Simulation summary

compound & space group & functional & result \\
\hline
Tl$_3$Cr$_2$PaS$_6$ & C2/m & DFT-r2SCAN & field gradient Vzz (Cr) -0.60 ×10²¹ V/m²; field gradient's asymmetry (Cr) 0.39; quadrupole coupling size (Cr) 2.17 MHz; highest NQR line (Cr) 1.11 MHz \\
SbPSe$_3$ & Pnma & r²SCAN+rVV10 & field gradient Vzz (Sb) -20.7 ×10²¹ V/m²; field gradient's asymmetry (Sb) 0.16; quadrupole coupling size (Sb) 272 MHz; highest NQR line (Sb) 81.1 MHz; field gradient Vzz (P) -1.80 ×10²¹ V/m²; field gradient's asymmetry (P) 0.05 \\